(dimethylamino)trimethylsilane adsorbed on clean Mo(110), coverage 0.89 per nm², intact by r²SCAN+rVV10 (remark: at best metastable, as a reacted form is lower in r2SCAN+rVV10) → Bader net charge on the adsorbed molecule or its fragments -0.11 e, adsorption-induced work function change -1.43 eV
germanium (Ge) in Fd-3m, under a constant hydrostatic tension of 2 GPa, in tension along [111], other stresses relaxed, stress and strain counted from the hydrostatic state by r²SCAN → volumetric strain at a tensile strain of 1% 0.8 %, volumetric strain at a tensile strain of 2.5% 2.0 %, volumetric strain at a tensile strain of 5% 4.1 %, volumetric strain at a tensile strain of 7.5% 6.3 %, volumetric strain at a tensile strain of 10% 8.6 %, volumetric strain at a tensile strain of 12.5% 10.9 %
the transition state in the aqueous cleavage of the Al-O bond of Al(OH)2(H2O)-OSi(OH)3 (a cluster model of a silicate of Al) by water (helped by NH3), 3 further explicit waters, etchant at 1 mol/L, hydrolysis; at this point: Al-O breaks by ωB97M-V/SMD//B3LYP-D4 → bond order (Wiberg) of the Al–O linkage to the departing fragment 0.14, intrinsic atomic orbital partial charge on the central aluminum atom 1.50 e, leaving-oxygen IAO charge -1.03 e
aluminum nitride (AlN) in F-43m, intrinsic stacking fault on (111) by LDA on r²SCAN geometries → fault energy per unit area -155 mJ/m²
breaking of the H–O bond of surface-bound OH, giving H* and O*, on Ir(111) predosed to 9.7 O per nm², 1.03 nm² cell by r²SCAN+rVV10//rev-vdW-DF2 (remark: the same calculation in rev-vdW-DF2 missed its lab check on clean surfaces' barriers; the barrier may be too high, as the path starts above the reactants' lowest state; the layer rearranges into a higher form than its reference, and a lower one may exist; the search may have missed a lower arrangement of the layer) → transition-state energy relative to that on the clean surface, both referenced to the gas phase 1.25 eV
Al(CH3CH(CH2)CH3)F2* → Al(CH3CH(CH2)CH3)F* + F* on the Al-terminated γ-TiAl(110) surface by optB88-vdW//rev-vdW-DF2 (remark: this method puts whole depositions too far uphill) → reaction energy with each species adsorbed separately 0.46 eV
zinc sulfide (ZnS) in F-43m, slip by 1/6[11-2] on (111), in the glide set, with 2×10²⁰ free electrons per cm³ by LDA on r²SCAN geometries (remark: not checked against measurements) → unstable stacking energy, atoms relaxed only perpendicular to the fault plane 881 mJ/m², generalized stacking fault energy (GSFE) at the end of the slip path, relaxed only normal to the fault plane 18.1 mJ/m²
2×1-reconstructed clean Si(001), reaction AsH2C(CH3)3(g) → AsHC(CH3)3* + H* (dissociative adsorption) at the two atoms of one dimer (bare Si and bare Si), 2.36 nm² cell by rev-vdW-DF2//r²SCAN+rVV10 (remark: r2SCAN+rVV10 missed its lab check on barriers) → barrier height referenced to the adsorbed state 0.51 eV, ΔETS with reactants at infinite separation as reference -0.79 eV, reverse barrier 1.59 eV